Calculated properties

Within HSE06, N in place of O with additional F near the interface of amorphous SiO2 atop amorphous InGaZnO4 in model 2 (3.5 Å from interface 1 on the amorphous InGaZnO4 side) (remark: one site in one model; a metastable level; the glass itself may hold the carrier; includes a wider rearrangement of the stack; an unsure charge correction; this method missed its lab check) is found to have a +6/+5 CTL referenced to the VBM of amorphous InGaZnO4 of 1.67 eV.